Calculations on Bi₂Mg₂LiK [P4mm] with PET-OMat-S (machine-learned potential) yield an elastic constant C44 of 2.51 GPa and a Poisson's ratio (Hill average) of 0.306. With AM05, we obtain for PtSrAs [P-6m2] a formation energy of -1.0 eV per atom.